DFT results

formula; symmetry; functional; result
Fe2MgO3; No. 71; DFT-PBEsol; formation energy -1.5 eV/atom
ScAl6GaN8; P3m1; DFT-r2SCAN; volume 11 Å³/atom